First-principles data

MACE-MPA-0 (machine-learned potential) run on magnesium tin zinc oxide (Mg₂SnZn₉O₁₂) (P31m, No. 157) finished: polycrystalline shear wave velocity = 2.196 km/s, θD from elastic constants = 315.7 K